DFT-r2SCAN gives the (10-14) surface plane of BeB12N2 (space group R-3m) an E_surf of 3.27 J/m².

DFT-r2SCAN gives the (11-2) surface plane of LiSi2N3 (space group Cc) an E_surf of 2.38 J/m².

DFT-r2SCAN gives the (010) surface of Co6Al19 (space group C2/m) (no spin) an E_surf of 1.40 J/m².

DFT-r2SCAN predicts that the (10-10) surface plane of Cs4(CN)I3 (space group R3m) has an E_surf of 0.13 J/m².

r²SCAN+U gives the (112) surface plane of CuNi3O4 (space group C2/m) an E_surf of 1.17 J/m².

r²SCAN+rVV10 predicts that the (10-10) surface of Ge3Te2Se (space group P-3m1) has an E_surf of 0.40 J/m².

DFT-r2SCAN predicts that the (0001) surface plane of ZrTiCr2Ge2 (space group P-62m) has an E_surf of 1.99 J/m².

r²SCAN+rVV10 gives the (100) surface plane of BO (space group Pnnm) an E_surf of 0.31 J/m².

DFT-r2SCAN predicts that the (311) surface plane of Er4MgCo (space group F-43m) (spin-paired calculation) has an E_surf of 1.19 J/m².

DFT-r2SCAN gives the (100) surface plane of LaTh3Cr8Si8 (space group P4/mmm) an E_surf of 1.86 J/m².

r²SCAN+rVV10 predicts that the (010) surface plane of Cu3PSe2S2 (space group Pmn21) has an E_surf of 0.46 J/m².

r²SCAN+D4 gives the (001) surface of ScOBr (space group P4/nmm) an E_surf of 0.11 J/m².

DFT-r2SCAN predicts that the (014) surface plane of FeRhAl2 (space group Pmmn) has an E_surf of 1.85 J/m².

DFT-r2SCAN gives the (10-14) surface of Pb2SbBr (space group R-3m) an E_surf of 0.24 J/m².

DFT-r2SCAN predicts that the (10-17) surface plane of Ti5Mn2Pd3 (space group R-3m) (remark: perhaps lowered by a distortion) has an E_surf of 1.70 J/m².

DFT-r2SCAN predicts that the (12-32) surface plane of Ti2W10Re3Mn (space group R-3m) has an E_surf of 3.48 J/m².